Computed values

Crystal, Symmetry, Case, Theory, Remark, Defect formation enthalpy ΔHf [eV]
Zr3TaSe8, -, "neutral Se vacancy (site 1 of 4) in a sheet, 36-atom cell, from the pure elements", DFT-r2SCAN, -, 2.7
Pd2Se3, -, "neutral vacancy on the Pd sublattice (V_{Pd}) in a sheet, 20-atom supercell, Pd-rich conditions", DFT-r2SCAN, -, 2.1
Hf3ZrC2Sn2, No. 156, "neutral vacancy on the C sublattice (V_{C}) (next to 3 Hf and 3 Zr), 32 atoms per supercell, pure elements as reference", MACE-MPA-0 (machine-learned potential), -, 3.2
Fe2LaKO6, No. 123, "neutral antisite La on the K sublattice (La_{K}), 40 atoms per supercell, pure elements as reference", DFT-HSE06, doubtful: it includes the strain energy of another functional's geometry, -7.8